crystal; space group; system; functional; remark; result
NaLiPbGeCl6; R3, No. 146; -; DFT (r2SCAN); -; "hole effective mass mh* harmonically averaged over directions 1.579 mₑ; modulus of rigidity (Hill average) 5.43 GPa; modulus of elasticity (Hill average) 14.15 GPa; C11 22.57 GPa; C12 12.55 GPa; C13 7.29 GPa"
TiSi; -; (010) film, about 8 Å thick, with Ta for the outermost Ti; r2SCAN+rVV10; -; calculated bandgap 0.0 eV
VPd2Zn; P4/mmm, No. 123; (110) surface, 7.7 Å thick film; r2SCAN+D3(BJ); -; "density of electronic states g(E) within roughly 0.2 eV on either side of the Fermi level 0.616 states/eV per atom; spin polarization around the Fermi energy 27.68 %; maximum atom-resolved spin moment 2.302 μ_B"
CdTiTeO6; P312, No. 149; neutral interstitial copper, 27-atom cell, chemical potentials of the pure elements; hybrid DFT (HSE06); doubtful: it includes the strain energy of another functional's geometry; E_f 2.3 eV
Sc5Si2Te2; -; (001) film, slab thickness of about 11 Å, indexed in the ordered cell, Sc atoms nearest the surface replaced with La; hybrid DFT (HSE06); -; calculated bandgap 0.0 eV
ScO; R-3m; (10-10) surface, 9.5 Å film; DFT (PBEsol); -; electron work function 3.2 eV
Ti2W4CN5; P3m1, No. 156; neutral nitrogen vacancy (site 1 of 5), supercell size: 48 atoms; DFT (r2SCAN); -; "mean outward displacement of first-shell atoms from the defect site -0.043 Å; maximum change in position of a host atom 0.054 Å"
YRu2Zn2C; P4/mmm; -; HSE12s; -; density of electronic states g(E) within roughly 0.4 eV on either side of the Fermi level 0.358 states/eV per atom
Zr2VN2; C2/m; -; DFT (PBEsol); -; "density of electronic states g(E) within roughly 0.2 eV on either side of the Fermi level 0.406 states/eV per atom; modulus of rigidity (Hill average) 131.5 GPa; modulus of elasticity (Hill average) 328.0 GPa; Voigt-Reuss-Hill Poisson ratio ν_VRH 0.247; aggregate compressional wave velocity VP 7.555 km/s; polycrystalline shear wave velocity 4.377 km/s"
Ag2CuPS4; I-4; (100) surface, 11.1 Å film; DFT (PBEsol); -; calculated lowest direct bandgap 1.672 eV
Ag6SnSb; P-6m2, No. 187; -; r2SCAN+rVV10; doubtful; ΔE_mix vs. P63/mmc Ag3Sn and P63/mmc Ag3Sb -0.122 meV/atom
TaCrGaC; P-6m2, No. 187; neutral interstitial hydrogen, supercell size: 32 atoms; PBEsol+DMFT; -; "maximum long-time d-shell magnetic moment in the paramagnetic phase 0.793 μ_B; maximum equal-time d-shell moment 2.115 μ_B"
La3Pt3InGa2; Amm2; -; DFT (r2SCAN); -; K0 89 GPa
Cd4ZnS5; -; (010) film, about 10 Å thick ({110} on the underlying cubic axes); TASK; -; ionisation energy 6.2 eV
HfRh2Ga; I4/mmm, No. 139; nickel-on-rhodium substitution, on 1 of 16 sublattice sites; hybrid DFT (HSE06); -; substitutional energy 1.4 eV
LaScSe2; R-3m, No. 166; -; DFT (r2SCAN); -; "density of electronic states g(E) within roughly 0.2 eV on either side of the Fermi level 0.581 states/eV per atom; mean carrier speed at the Fermi energy 5.479 10⁵ m/s"